First-principles data

Within r²SCAN+rVV10, an unsupported 6-cation-layer (010) slab cleaved from ferroelectric o-ZrO₂ (Pca21) (polar axis c, with 4 H2O taken up on each face per 27 Å² cell) (remark: not checked against measurements) is found to have a tensile surface stress along the 5.08 Å in-plane lattice vector (compression negative) of -2.31 N/m, a surface stress τ transverse to the 5.08 Å unit-cell edge (τ > 0 tensile) of -1.66 N/m and an abs. shear surface stress (along the 5.08 Å cell axis) of 0.00 N/m.